Computed values

| compound | system | method | remark | Ea(molecular desorption, 250 °C) in the Arrhenius rate law [eV] | log10 k_des (k_des in s⁻¹) for desorption of the intact molecule at 150 °C | log10 k_des (k_des in s⁻¹) for desorption of the intact molecule at 250 °C | log10 k_des (k_des in s⁻¹) for desorption of the intact molecule at 350 °C | log10 k_des (k_des in s⁻¹) for desorption of the intact molecule at 450 °C |
|---|---|---|---|---|---|---|---|---|
| SiOCH, modeled as methylated amorphous SiO₂ with 2.8 Si-CH₃ and 1.4 OH per nm² | 1,2-ethanedithiol adsorbed, A = 1.45 nm² per cell | transition-state theory on HSE06-D3(BJ)//r2SCAN+rVV10 | not checked against measurements; one patch of a glass that a learned potential made; the slab may have a lower form | 0.83 | 6.5 | 8.4 | 9.6 | 10.5 |